DFT results

crystal & system & method & remark & result \\
\hline
a free-standing (001) film of 6 cation layers cut from polar orthorhombic (Pca21) HfO2 & polar axis c, with 2 H2O taken up on each face and 1 × (H⁺ taken off on the positive face and H⁺ added on the negative face) per 26 Å² cell & r2SCAN+rVV10 & not checked against measurements & mean cation–O bond length for 2-coordinate O on the positively polarized surface 2.01 Å; mean QTAIM charge of O with 2 nearest-neighbour cations at the polarisation's positive face -1.30 e; average M–OH distance for OH bridging 2 metal centers on the P+ side 2.16 Å; mean Bader charge of μ_2-OH on the face at the positive end of the polarization -0.68 e \\
isolated slab with 12 metal-atom layers built from bulk ferroelectric Pca21 Hf$_{0.5}$Zr$_{0.5}$O$_2$ in the (100) orientation & polarization along the c axis, alternating Hf/Zr layers, bare surfaces & r2SCAN+rVV10 & not checked against measurements & avg. O bond length (O CN = 2, negative polar face) 2.02 Å; average partial charge (Bader) of O with cation coordination number 2 at the negative polar surface -1.27 e; avg. O bond length (O CN = 3, negative polar face) 2.08 Å; average partial charge (Bader) of O with cation coordination number 3 at the negative polar surface -1.31 e; avg. O bond length (O CN = 4, negative polar face) 2.23 Å; average partial charge (Bader) of O with cation coordination number 4 at the negative polar surface -1.35 e \\